| Crystal | System | Method | Remark | Isotropic ¹⁷⁷Hf hyperfine coupling a [MHz] | Axial ¹⁷⁷Hf hyperfine coupling b (A∥ = a + 2b) [MHz] |
|---|---|---|---|---|---|
| ferroelectric orthorhombic hafnium dioxide | V_{O}-N_{O} pair, charge 0, spin 1/2, on the O site with 3 Hf at a mean 2.10 Å and the O site with 4 Hf at a mean 2.18 Å, about C1 symmetry, nucleus: Hf with 5 O at 2.03 to 2.24 Å and 1 N at 2.07 Å, 3.94 Å from the atom with the most spin | PBEsol on HSE06 geometries | hardly checked against measurements for such a metal; the electron may be partly the host's own; the orbital term is left out, and may be large; the isotropic part lacks core polarization | 37.5 | 6.05 |